DFT results

Crystal & Space group & Case & Theory & Remark & Result \\
\hline
orthorhombic RhMnBaAsP & C222₁ & - & DFT (r2SCAN) & - & D(E) averaged from about 0.4 eV below to about 0.4 eV above E_F 0.587 states/eV per atom \\
orthorhombic HgCd₂S₂Se & Imm2 & - & DFT-PBEsol & - & formation energy from the elements -0.48 eV per atom \\
orthorhombic AlBiO₃ & Pcca & (001) facet, 4.9 Å film & DFT (r2SCAN) & - & γ_surf 1.10 J m⁻² \\
monoclinic In₃Pd₂Sr₂ & C2/m & - & r²SCAN+D3(BJ)-ATM & - & D(E) averaged from about 0.2 eV below to about 0.2 eV above E_F 0.459 states/eV per atom \\
tetragonal BiCuCa & P4/nmm & - & rev-vdW-DF2 & - & D(E) averaged from about 0.4 eV below to about 0.4 eV above E_F 0.175 states/eV per atom \\
B2 GaCo & Pm-3m & Na substitutional on Ga, 1 in 16 & MS-PBEl & - & D(E) averaged from about 0.4 eV below to about 0.4 eV above E_F 0.424 states/eV per atom \\
monoclinic Ga₅AlIn₂B₂P₁₀ & Cm & - & DFT-PBEsol & - & atomic volume 19.4 Å^3/atom \\
monoclinic Ba₂H₂BrCl₃ & Pm & - & DFT-PBEsol & - & atomic volume 24.8 Å^3/atom \\
rhombohedral ZnPd₄Sc₂Y & R-3m & In substitutional on Zn, 1 in 4 & DFT-PBEsol & - & substitution energy E_sub -0.19 eV \\
cubic Ir₃Ru & Pm-3m & (111) facet, 6.6 Å film & DFT (LDA) & - & work function φ 5.25 eV \\
tetragonal TiLaGe & P4/nmm & (100) facet, 6.2 Å film & HSE12s & - & calculated bandgap 0.00 eV \\
tetragonal ScYTe & P4/nmm & (100) facet, 10.5 Å film & r²SCAN+SOC & - & D(E) averaged from about 0.2 eV below to about 0.2 eV above E_F 0.824 states/eV per atom \\
orthorhombic Ag₄Pd₃ & Immm & (100) facet, 5.6 Å film & hybrid DFT (HSE06) & doubtful: it includes the strain energy of another functional's geometry & γ_surf 1.17 J m⁻² \\
orthorhombic BiGaSr & Pnma & (110) facet, 8.4 Å film & PBEsol+D3(BJ) & - & D(E) averaged from about 0.2 eV below to about 0.2 eV above E_F 0.226 states/eV per atom \\
monoclinic AuRh₃Mg₈ & C2/m & - & PET-MAD-S 1.6 (machine-learned potential) & - & formation energy from the elements -0.43 eV per atom \\
MoPt15N32 & R-3 & - & DFT-PBEsol & doubtful: the moment doesn't fit the electron count, so bands are partly filled on this k-mesh & largest local spin magnetic moment μ_spin 1.426 μB \\